Compound  Space group  Case  Method  Result
Cs2K2AgAuSb2  P-1  -  PBEsol  bulk modulus B_0 18 GPa
Cd2AsI  I-42d  lattice parameters set to Cd2AsBr values  PET-OMAD-S (machine-learned potential)  lowest optical phonon frequency at Γ (imaginary shown as negative) 12.51 1/cm
SrAgPdGe2  I-4m2  -  PBEsol  C33 128.6 GPa; C44 40.67 GPa; unscreened plasma energy averaged over polarisation directions 5.351 eV; basal-plane Drude plasma energy ħω_p 4.827 eV; ħω_p,c 6.270 eV; orientationally averaged ρλ figure of merit 12.68 10⁻¹⁶ Ω m²
GaAlInP3  Cc  -  GFN1-xTB (tight binding)  modulus of rigidity (Hill average) 34.22 GPa; isotropic Young's modulus in the Voigt–Reuss–Hill (VRH) scheme 88.60 GPa; Γ-point frequency of the computational cell's topmost phonon branch 404.1 1/cm; alloy formation enthalpy from the Cc parent compounds InAl2P3 and InGa2P3 -33.29 meV/atom; ν_H 0.294; empirical-model Hv 5.168 GPa
Cd2Hg3S3Se2  Imm2  +2.4% biaxial strain in the (001) plane, other dimensions held  r2SCAN  mean in-plane stress σ_∥ (positive = tensile) 2.525 GPa
Mn4BC  I422  -  LDA  lowest optical phonon frequency at Γ (imaginary shown as negative) -136.7 1/cm
HfMg2S3O  Cm  -  r2SCAN  average Hf-site bond length (2 nearest neighbors) 2.113 Å
Nb2VC3  P-3m1  -  HSE06  ΔE_f -0.61 eV/atom